First-principles data

With r²SCAN shifted to the HSE06 gap + SOC, we obtain for GaTeI (Pmn2$_{1}$) a computed E$_{onset}$ − E$_{g}$ of 0.30 eV, a threshold energy for direct absorption of 10 per micrometer of 2.77 eV, an absorption coefficient at 589 nm from direct transitions of 0.00 per μm and a limiting efficiency of a 0.5-micrometre-thick solar cell based on the direct absorption spectrum of 14.2 %. Calculations on CaMg3 (Cmcm) with r2SCAN yield an avg. Bader charge (Ca) of 1.22 e and an avg. Bader charge (Mg) of -0.41 e. Calculations on C$_{7}$H$_{8}$CuIN$_{2}$O$_{2}$ (P$\bar{1}$) with r²SCAN+rVV10 shifted to the HSE06 gap yield a computed E$_{onset}$ − E$_{g}$ of 0.18 eV, a threshold energy for direct absorption of 10 per micrometer of 3.40 eV, an absorption coefficient at 589 nm from direct transitions of 0.00 per μm and a limiting efficiency of a 0.5-micrometre-thick solar cell based on the direct absorption spectrum of 12.1 %. Calculations on MgTiRhAl (F$\bar{4}$3m) with r2SCAN yield an avg. Bader charge (Mg) of 1.54 e, an avg. Bader charge (Ti) of 1.17 e, an avg. Bader charge (Rh) of -3.38 e and an avg. Bader charge (Al) of 0.67 e. With r2SCAN, we obtain for NaEuBO$_{3}$ (C2/m) a principal EFG component V$_{zz}$ at the Eu site of 6.98 ×10²¹ V/m², a Eu-site field-gradient asymmetry parameter of 0.73, a magnitude of e²qQ/h at the Eu site of 152 MHz, a highest NQR transition frequency for Eu of 42.2 MHz, a principal EFG component V$_{zz}$ at the B site of 2.61 ×10²¹ V/m² and a B-site field-gradient asymmetry parameter of 0.01. With r2SCAN, we obtain for Tb$_{3}$Os$_{4}$Ge$_{13}$ (Pm$\bar{3}$n) an atomic volume of 18.4 Å³ per atom. With r²SCAN+rVV10, we obtain for C$_{10}$H$_{12}$N$_{2}$NiO$_{6}$S$_{2}$ (P$\bar{1}$) a density of states effective mass for electrons of 8.5 m_0, a CB effective density of states at 300 K of 6.2e+20 cm⁻³, an energy separation to the next conduction band of the same spin of 0.01 eV, a ΔE from CBM to opposite-spin CBM of 0.02 eV, a hole effective mass of 3.6 m_0 and a valence-band density-of-states effective mass of 2.9 m_0. With r²SCAN+rVV10, we obtain for H$_{2}$SI$_{2}$ (P2$_{1}$/c) a mean atoms-in-molecules (AIM) basin volume for H of 6.1 Å^3, a mean atoms-in-molecules (AIM) basin volume for S of 25.9 Å^3 and a mean atoms-in-molecules (AIM) basin volume for I of 45.8 Å^3. With r2SCAN, we obtain for Rb$_{2}$HgPdF$_{6}$ (Fm$\bar{3}$m) an average palladium spin moment with its induced spin polarisation included of 2 μB. With r2SCAN, we obtain for Ni$_{2}$Ge$_{3}$ (Pnma) a R(450 nm) of 55 %, a R(550 nm) of 55 %, a R(633 nm) of 57 % and a R(650 nm) of 57 %. With r2SCAN, we obtain for La$_{2}$YRu (Cmcm) a position of the reflectivity dip of 650 nm and a dip reflectance of 53 %. With r²SCAN+U, we obtain for Fe$_{2}$GeO$_{5}$ (Cmcm) a band gap pressure coefficient of 4.5 meV/GPa, a computed derivative of the band gap with respect to ln V of -0.89 eV, a computed volume deformation potential of the minimum direct band gap of -0.46 eV, a d ln μ/d ln V of the magnetic moment μ of 0.10 and a K of 196 GPa. Calculations on Ca2Ir3PdGa4 (P-4m2) with r2SCAN yield a g(E$_{F}$) of 0.35 per eV per atom. Calculations on ZrMnGa$_{5}$ (P4/mmm) with r2SCAN yield an avg. Bader charge (Zr) of 1.35 e, an avg. Bader charge (Mn) of 0.10 e and an avg. Bader charge (Ga) of -0.29 e. Calculations on RbBa$_{2}$IrO$_{4}$ (I4/mmm) with HSE06 yield a computed energy gap of 1.90 eV. Calculations on Fr$_{2}$KAs (P6$_{3}$/mmc) with r²SCAN+rVV10 yield a ΔE$_{hull}$ of 0.0 meV atom⁻¹, a calculated density of 5.13 g/cc and an energy of formation including the spin-orbit interaction of -0.430 eV per atom. With r²SCAN+U+rVV10, we obtain for CsNaMnCl$_{4}$ (P2$_{1}$/m) a formation energy of -1.92 eV per atom. With r²SCAN+U, we obtain for Tl$_{2}$AgCuF$_{8}$ (P$\bar{1}$) a principal EFG component V$_{zz}$ at the Tl site of 8.13 ×10²¹ V/m², a Tl-site field-gradient asymmetry parameter of 0.72, a principal EFG component V$_{zz}$ at the Ag site of -5.98 ×10²¹ V/m², an Ag-site field-gradient asymmetry parameter of 0.92, a principal EFG component V$_{zz}$ at the Cu site of -15.9 ×10²¹ V/m² and a Cu-site field-gradient asymmetry parameter of 0.22. With r²SCAN+rVV10, we obtain for RbK2SbCl6 (R3) a formation energy of -1.81 eV per atom. Calculations on RhPdCuIn (F$\bar{4}$3m) with r2SCAN yield a stiffness coefficient c$_{11}$ of 212 GPa, a stiffness coefficient c$_{12}$ of 151 GPa and a stiffness coefficient c$_{44}$ of 91.1 GPa. With r²SCAN shifted to the HSE06 gap, we obtain for Sr$_{2}$AgNpS$_{5}$ (Cmc2$_{1}$) a zero-frequency electronic refractive index of 2.93, an ε$_{inf}$ of 8.58, a refractive index n (λ = 589 nm) of 2.45, a long-wavelength Δn of 0.503, a birefringence at a wavelength of 589 nm of 0.454 and a threshold energy for direct absorption of 1 per micrometer of 0.97 eV. With r²SCAN+rVV10 shifted to the HSE06 gap, we obtain for C$_{2}$H$_{8}$ClN$_{5}$O (P$\bar{1}$) a principal refractive index at 589 nm (9° from b) of 1.54, a refractive index at 39° from [001] at a wavelength of 589 nm of 1.74 and a n(589 nm) at 26° from the a axis of 1.76. Calculations on La3NiAl2O9 (P-3m1) with r²SCAN+U yield a principal EFG component V$_{zz}$ at the Ni site of 0.28 ×10²¹ V/m², a Ni-site field-gradient asymmetry parameter of 0.00, a magnitude of e²qQ/h at the Ni site of 1.12 MHz, a highest NQR transition frequency for Ni of 0.558 MHz, a principal EFG component V$_{zz}$ at the Al site of -0.15 ×10²¹ V/m² and an Al-site field-gradient asymmetry parameter of 0.00. Calculations on LaCo6Zn6 (Immm) with r2SCAN yield a magnetic moment per atom of 0.65 μB/atom.